DFT results

| formula | case | method | remark | mean energy of the Bi p level in the valence band (above the valence band edge) [eV] | bottom of the Bi p level in the valence band (above the valence band edge) [eV] | top of the Bi p level in the valence band (above the valence band edge) [eV] | filling of the Bi p level in the valence band [%] | share on Bi of the Bi p level in the valence band [%] |
|---|---|---|---|---|---|---|---|---|
| F-43m phase of InP with Bi-for-P substitution at 6.25% of the P positions (doping level 1.2×10²¹ cm⁻³) | periodic array of neutral dopants, at the undoped r2SCAN+rVV10 lattice, no spin-orbit coupling | TASK on r²SCAN geometries | not checked against measurements | -0.77 | -1.04 | -0.62 | 100 | 30 |